| compound | space group | system | functional | calculated band-gap energy [eV] | experiment |
|---|---|---|---|---|---|
| Rb2PdH6 | Fm-3m | - | sX-LDA | 3.7 | - |
| 27R-SiC | R3m, no. 160 | +3% uniaxial strain along [1-100] | r²SCAN0 | 3.7 | unstrained SiC (6H, P63mc): band gap = 2.9 eV |
| Li$_3$BrICl | Cc, no. 9 | - | HSE06 hybrid DFT | 5.5 | - |
| MgSn$_2$O$_5$ | Cmcm, no. 63 | - | HSE06 hybrid DFT | 3.6 | - |